Calculated properties

Q: What does r2SCAN meta-GGA give for Ca3CrSe5 (No. 193)?
A: The computed VBM–CBM gap is 0.00 eV.

Task: estimate the r2SCAN meta-GGA result for CaCd2Sb2 (No. 164).
Answer: computed VBM–CBM gap 0.52 eV

Task: estimate the HSE06 hybrid DFT result for Hg2PbSiP4 (No. 82).
Answer: computed VBM–CBM gap 0.60 eV

Q: What does G0W0 with spin-orbit coupling give for CsTlSiSe3 (No. 12)?
A: The computed VBM–CBM gap is 3.41 eV.

Task: estimate the r2SCAN meta-GGA result for Ba3TiS5 (No. 140).
Answer: computed VBM–CBM gap 1.72 eV

Q: What does DD-r²SCANH with spin-orbit coupling give for LaCuS2 (P21/c)?
A: The computed VBM–CBM gap is 2.29 eV.

Q: What does DD-r²SCANH with spin-orbit coupling give for Lu6WO12 (R-3)?
A: The computed VBM–CBM gap is 5.03 eV.

Q: What does G0W0 with spin-orbit coupling give for YScO3 (No. 62)?
A: The computed VBM–CBM gap is 7.12 eV.
In experiments on YScO3 (amorphous), the band gap is 6.0 eV (film).